DFT results

| crystal | system | method | remark | result |
|---|---|---|---|---|
| monoclinic Ga2O3 | lithium substitutional on gallium complexed with a titanium substitutional on gallium, charge -1, on the Ga site with 6 O at 1.94 to 2.07 Å, atom: O with 1 Ti at 1.79 Å, 1 Ga at 1.84 Å and 1 Li at 2.21 Å, 1.8 Å from the defect | PBEsol ΔSCF on r2SCAN geometries | such values missed their lab check | core-level O 1s binding-energy shift (relative to the same site in the perfect crystal) -0.45 eV; core-level O 1s binding-energy shift (relative to the mean over O's sites in the perfect crystal) -0.67 eV |
| SiMe4 adsorbed on bare In0.5Ga0.5As(110) | coverage 0.69 per nm², intact | r2SCAN+rVV10 | this method missed its lab check; the alloy is an ordered stand-in | adsorption energy (negative if bound) -0.51 eV |
| surface reaction Rh(CH2CHCH2)2* + H* ⟶ Rh(CH2CHCH2)* + CH3CHCH2* on the Rh(100) slab | - | rev-vdW-DF2 | the saddle is only one stage's, and another may be higher; DFT didn't follow the whole path | Rh-C distance in the transition state (breaking bond) 2.50 Å; C-H distance in the transition state (forming bond) 1.48 Å; magnitude of the transition state's imaginary frequency (rigid slab) 935 cm-1; net Bader charge on the adsorbate in the transition state -0.21 e; zero-point correction to the forward barrier 0.00 eV |
| CoCp2 adsorbed on chlorinated monoclinic HfO2(-111), with 2.3 terminal Cl and 6.9 bridging Cl per nm² | coverage 0.76 per nm², intact | r2SCAN+rVV10 | the gap nearly closes, so it's sensitive to the cell and method | deformation energy of the surface 0.08 eV; deformation energy of the adsorbate 0.05 eV; interaction energy of the deformed adsorbate and surface -0.83 eV; nonlocal dispersion term of the adsorption energy -0.39 eV |
| substitutional Ga on the Si site near the interface of SiO2 on the polar faces of GaN | 2.5 Å into the amorphous SiO2 from interface 1, the Ga face, (0001), of GaN against SiO2, at a site bonded to 4 O, Fermi level at the VBM of GaN, against α-Ga and Si | HISS | one site in one model; a hybrid's energy for a metal is a doubtful reference; not checked against measurements | formation energy (charge -1) 7.21 eV |
| amorphous phase of In-Ga-Zn-O with 1:1:2 cation stoichiometry | O atom (of those within 4 Å) whose 1s level changes most at an O vacancy holding one H (charge +1) | HSE06 ΔSCF on r2SCAN geometries | not checked against measurements; a learned potential made the glass; some sites include a lasting rearrangement of the glass | scatter (1σ) of the core-level O 1s binding-energy shift (over 24 sites) 0.52 eV |
| NF3 adsorbed on α-cristobalite SiO2(101) with 4.9 F per nm² | coverage 0.61 per nm², intact | r2SCAN+rVV10 | - | net Bader charge on the adsorbate 0.00 e; vacuum level shift on adsorption -0.01 eV |
| amorphous In-Ga oxide (In:Ga = 1:2) | O atom (bonded to 3 Ga; 3.61 Å from the defect) at interstitial H (charge -1; as a hydroxyl; nearest metals Ga at 2.3 Å, Ga at 2.5 Å, Ga at 2.5 Å, Ga at 2.6 Å and In at 3.0 Å) | DFT (r2SCAN) | not checked against measurements; a learned potential made the glass; metals trap two of the electrons, and in HSE06 such forms are almost never as stable as charge +1; includes a lasting rearrangement of the glass; without the cell's charged background, about 0.2 eV higher per unit of positive charge; with the core hole its sign may differ | initial-state O 1s binding-energy shift (relative to its element's mean in the defect-free film) 0.46 eV; initial-state O 1s binding-energy shift (relative to the same atom without the defect) -0.09 eV |
| the gas-phase abstraction Pt(MeCp)(CH3)3 + Br → Pt(cyclo[C(CH2)CHCHCHCH])(CH3)3 + HBr | - | ωB97X-D3(BJ) | - | activation entropy at 298 K and 1 bar (from separated reactants, doublet path) -126.7 J/(mol K); zero-point contribution to the activation enthalpy (from separated reactants, doublet path) -16.6 kJ/mol |
| Ge | carbon substitutional complexed with a nitrogen substitutional, at the measured lattice, charge -2, spin 1/2, about C1 symmetry, nucleus: N with 1 C at 1.24 Å and 1 Ge at 1.86 Å, part of the defect, 4.2 Å from the atom with the most spin | DD-PBE0 on HSE06 geometries | probably depends on the cell's size; the sign means little, as η is near 1 | quadrupole coupling eQVzz/h of ¹⁴N -3.18 MHz |
| the gas-phase reaction TiCl3(NHtBu) → TiCl3(NH2) + Me2C=CH2 | - | ωB97M-V//PBE0-D3(BJ) | not checked against measurements | Gibbs energy of reaction at 500 K and 1 bar -14 kJ/mol |
| clean hexagonal La2O3(0001) | O atom (bonded to H and C, and to La of the surface; donating an H bond to O) of intact adsorbed acetylacetone (enol), coverage 0.83 per nm² | HSE06 ΔSCF on r2SCAN+rVV10 geometries | its lab check passed, but had no case like this; the substrate's O line converged slowly; at best metastable, as a reacted form is lower; a little less sure, as it converged slowly | core-level O 1s binding-energy shift (relative to the substrate's own line) 3.63 eV |
| GaAs (F-43m) with Hg on 1.56% of the Ga sites (3.4×10²⁰ cm⁻³) | periodic array of neutral dopants, at the undoped r2SCAN lattice, no spin-orbit coupling | DFT (r2SCAN) | not checked against measurements | band velocity relative to the undoped band's (corrected for the array's band folding, at the Fermi surface) 0.92; spectral weight kept by the unfolded band (at the Fermi surface) 78 %; share of the band on Hg (at the Fermi surface) 4.8 %; share of the band on the replaced atom before doping (at the Fermi surface) 0.4 % |
| pristine m-ZrO2(-111) surface | band of the rock of CH3 bonded to N (the highest in wavenumber of 3 such; one mode per cell) at the reacting site after the step SiMe3(NMe2) → SiMe3* + NMe2*, 1.3 nm² cell | rev-vdW-DF2 | such values missed their lab check in r2SCAN+rVV10; the product may have lower forms | harmonic wavenumber 1167 cm-1 |
| heavily doped InAs (F-43m) with 3.12% substitution of In by Y ([Y] = 5.6×10²⁰ cm⁻³) | periodic array of neutral dopants, at the undoped r2SCAN+rVV10 lattice, no spin-orbit coupling | HSE06 on r2SCAN geometries | not checked against measurements | band velocity relative to the undoped band's (corrected for the array's band folding, conduction band, at the level that one electron per dopant would reach) 0.96; spectral weight kept by the unfolded band (conduction band, at the level that one electron per dopant would reach) 90 %; share of the band on Y (conduction band, at the level that one electron per dopant would reach) 1.5 %; share of the band on the replaced atom before doping (conduction band, at the level that one electron per dopant would reach) 1.9 % |
| 4H-SiC | fluorine substitutional on carbon complexed with a germanium substitutional on silicon, 4H polytype, charge 0, spin 1/2, on the hexagonal site of Si and the quasi-cubic site of C, about C1 symmetry | hybrid DFT (HSE06) | - | net spin on all the C atoms 0.27 electrons; net spin on all the F atoms 0.02 electrons; net spin on all the Ge atoms 0.01 electrons; net spin on all the Si atoms 0.71 electrons |